Calculated properties

compound; symmetry; system; functional; lowest optical phonon at the zone centre (negative if imaginary) [cm⁻¹]
WZ indium monophosphide; -; pressurized to 0.5 GPa; GFN1-xTB (tight binding); 44.98
PtNiAgCu5; Pmm2; -; EAM (force field); 90.46